{"formula": "BiSbSe3", "case": "sheet", "xc": "LAK", "calculated bandgap [eV]": 1.14}
{"formula": "trigonal Se", "sg": "P3221", "xc": "HSE06@PBE", "calculated bandgap [eV]": 1.00, "experiment": "band gap 1.74 eV"}
{"formula": "Sr2LaTaP4", "sg": "C2/m", "xc": "MACE-MPA-0 (machine-learned potential)", "GH [GPa]": 37.31, "E_Hill [GPa]": 94.00, "ν (Hill average)": 0.260, "polycrystalline P-wave velocity [km s⁻¹]": 4.697, "shear sound speed (polycrystalline) [km s⁻¹]": 2.676, "ΘD (elastic) [K]": 304.2}
{"formula": "ordered Ga0.4Al0.6As0.8Sb0.2", "sg": "R3m", "xc": "PET-OMat-S (machine-learned potential)", "heat of formation [eV atom⁻¹]": -0.33}
{"formula": "V3Ni", "sg": "Pm-3n", "xc": "PBE", "ρ [g/cm3]": 6.908, "mean nearest-neighbor separation [Å]": 2.403, "a-axis lattice constant [Å]": 4.668, "average Ni-site bond length (12 nearest neighbors) [Å]": 2.609, "experiment": "a = 4.7 Å (Cr3Si type)"}
{"formula": "ordered GeS0.5Se0.5", "case": "two-dimensional (2D) nanosheet", "xc": "LDA", "ionization potential [eV]": 4.52}
{"formula": "MoCoAl10", "sg": "R-3", "case": "under uniaxial strain of -1.5% in the [1-100] direction", "xc": "EAM (force field)", "strain energy [meV/atom]": 1.194, "uniaxial normal stress (compression negative) [GPa]": -1.594}
{"formula": "Sn4C3Ge", "sg": "P3m1", "xc": "rev-vdW-DF2", "density of states within about 0.2 eV of the Fermi energy [states/eV per atom]": 0.241}
{"formula": "TiSnSe4", "case": "two-dimensional (2D) nanosheet, biaxial strain ε∥ = -1.5%", "xc": "LDA", "electron work function [eV]": 5.64}
{"formula": "TiSn3S8", "sg": "R-3m", "xc": "LDA", "calculated lowest direct band-gap energy E_dir [eV]": 0.357}
{"formula": "sodium peroxide (NaO)", "sg": "Immm", "case": "biaxially strained by -1.2% in the (010) plane", "xc": "HSE06@PBE", "calculated lowest direct band-gap energy E_dir [eV]": 4.071}
{"formula": "In6P4SbAs", "sg": "C2", "xc": "PBE", "cell volume per atom [A^3/atom]": 28.5}